trigonal Li2Ni6IrH9 (space group P-31m) was studied in r2SCAN, where its magnetic moment equals 0.00 μB/atom. Within r2SCAN, the (0001) surface of MnBe3 (space group P63/mmc) is found to have a work function of 4.65 eV. Within r2SCAN, Be2Ge3O8 (space group Pmn21) is found to have a volume of 8.6 Å³/atom. Within HSE06, rhombohedral ordered BeSe0.5S0.5 (space group R3m) is found to have a magnetic moment of 0.00 μB/atom. Within r2SCAN0, cubic SrSiO3 (space group Pm-3m) is found to have a theoretical band gap of 6.42 eV. Within r2SCAN, Na4SrBi2 (space group I41/amd) is found to have a theoretical Kane energy of the transition across the least direct gap of 7.61 eV. Within r2SCAN+U, hexagonal Mg4VO5 (space group P6_3/mmc) is found to have a formation energy of -2.86 eV/atom. orthorhombic GdTaO3 (space group Amm2) was studied in HSE06, on the structure from r2SCAN, where its electronic permittivity in HSE06 equals 6.32. tetragonal Sn5PoTe4(110) surface (space group I4mm) was studied in r2SCAN+rVV10, where its ionization potential equals 4.37 eV. Within Boltzmann equation in PET-MAD, on a structure that the potential relaxed and DFT didn't, HfPtSi (space group F-43m) (temperature: 300) is found to have a mean lattice thermal conductivity at 300 K by the Boltzmann equation in a learned potential of 31.13 W/(m K), a lattice thermal conductivity in its best direction at 300 K by the Boltzmann equation in a learned potential of 31.13 W/(m K), a lattice thermal conductivity in its worst direction at 300 K by the Boltzmann equation in a learned potential of 31.13 W/(m K), a ratio of the best direction's lattice thermal conductivity to the worst's at 300 K by the Boltzmann equation in a learned potential of 1.00, a mean lattice thermal conductivity with one isotope of each element at 300 K by the Boltzmann equation in a learned potential of 32.39 W/(m K) and a mean width of the phonons, as a share of their frequency, at 300 K by the Boltzmann equation in a learned potential of 0.18 %. Within r2SCAN, spinel MgGa2O4 is found to have a magnetic moment of 0.00 μB/atom. Within r2SCAN+U, orthorhombic NaVO3 (space group Amm2) is found to have a static dielectric constant of 25.1. In experiments on NaVO3 (C2/c), the static permittivity is 17 (single crystal, along c). Within phonons alone in r2SCAN, at 300 K, rhombohedral LuHfN2 (space group R-3m) is found to have a mean free path of electrons at 300 K in r2SCAN of 9.8 nm. Within r2SCAN+rVV10, trigonal CoTe5 (space group P-3m1) is found to have a magnetic moment of 0.00 μB/atom. Within HSE06, tetragonal La3Ti2Ge4N11 (space group P4bm) is found to have a formation energy of -0.90 eV/atom. Within r2SCAN, Ca4LuO(BO3)3 (space group Cm) is found to have a formation energy of -3.23 eV/atom.